Computed values

According to GGA-PBEsol, Pd3AgCu3AuIn4 [P3m1] (remark: doubtful: the cell and its end members may not have kept one structure) has an energy of mixing ΔE$_{mix}$ (reference states: Pd$_{3}$AgCu$_{4}$In$_{4}$ and Pd$_{3}$AgAu$_{4}$In$_{4}$, both in space group P3m1) of -6.387 meV atom⁻¹.